{"compound": "gaseous TiF2(NMe2)", "system": "name: (dimethylamido)difluorotitanium", "method": "ωB97M-V//ωB97X-D3(BJ)", "Ti 3d character of the orbital vacated on vertical ionization [%]": 76, "Ti 4s character of the orbital vacated on vertical ionization [%]": 16, "proportion of the orbital vacated on vertical ionisation lying outside the occupied shells of the free atoms [%]": 5, "root-mean-square radius of the orbital emptied on vertical ionisation [Å]": 1.2}
{"compound": "gaseous Ti(SiMe3)Cl3", "system": "name: trichloro(trimethylsilyl)titanium", "method": "ωB97M-V//ωB97X-D3(BJ)", "Ti 3d character of the orbital vacated on vertical ionization [%]": 47, "Si 3p character of the orbital vacated on vertical ionization [%]": 26, "C 2p character of the orbital vacated on vertical ionization [%]": 9, "Ti 4s character of the orbital vacated on vertical ionization [%]": 6, "H 1s character of the orbital vacated on vertical ionization [%]": 5, "proportion of the orbital vacated on vertical ionisation lying outside the occupied shells of the free atoms [%]": 4}
{"compound": "gaseous TiF2(NH2)", "system": "name: amidodifluorotitanium", "method": "ωB97M-V//ωB97X-D3(BJ)", "Ti 3d character of the orbital vacated on vertical ionization [%]": 75, "Ti 4s character of the orbital vacated on vertical ionization [%]": 16, "proportion of the orbital vacated on vertical ionisation lying outside the occupied shells of the free atoms [%]": 5, "root-mean-square radius of the orbital emptied on vertical ionisation [Å]": 1.2}
{"compound": "gaseous TiF3(NH3)", "system": "name: amminetrifluorotitanium", "method": "ωB97M-V//ωB97X-D3(BJ)", "Ti 3d character of the orbital vacated on vertical ionization [%]": 78, "F 2p character of the orbital vacated on vertical ionization [%]": 11, "proportion of the orbital vacated on vertical ionisation lying outside the occupied shells of the free atoms [%]": 9, "root-mean-square radius of the orbital emptied on vertical ionisation [Å]": 1.1}
{"compound": "gaseous Ti(NMe2)3", "system": "name: tris(dimethylamido)titanium", "method": "ωB97M-V//ωB97X-D3(BJ)", "Ti 3d character of the orbital vacated on vertical ionization [%]": 78, "Ti 4s character of the orbital vacated on vertical ionization [%]": 16, "root-mean-square radius of the orbital emptied on vertical ionisation [Å]": 1.3}
{"compound": "gaseous Ti(NEt2)2", "system": "name: bis(diethylamido)titanium", "method": "ωB97M-V//ωB97X-D3(BJ)", "Ti 3d character of the orbital vacated on vertical ionization [%]": 54, "Ti 4s character of the orbital vacated on vertical ionization [%]": 38, "root-mean-square radius of the orbital emptied on vertical ionisation [Å]": 1.7}
{"compound": "gaseous Ti(NH2)(NMe2)2", "system": "name: amidobis(dimethylamido)titanium", "method": "ωB97M-V//ωB97X-D3(BJ)", "Ti 3d character of the orbital vacated on vertical ionization [%]": 78, "Ti 4s character of the orbital vacated on vertical ionization [%]": 16, "root-mean-square radius of the orbital emptied on vertical ionisation [Å]": 1.3}
{"compound": "gaseous TiH2Cl", "system": "name: chlorodihydridotitanium", "method": "ωB97M-V//ωB97X-D3(BJ)", "Ti 3d character of the orbital vacated on vertical ionization [%]": 73, "Ti 4s character of the orbital vacated on vertical ionization [%]": 15, "H 1s character of the orbital vacated on vertical ionization [%]": 5, "proportion of the orbital vacated on vertical ionisation lying outside the occupied shells of the free atoms [%]": 6, "root-mean-square radius of the orbital emptied on vertical ionisation [Å]": 1.2}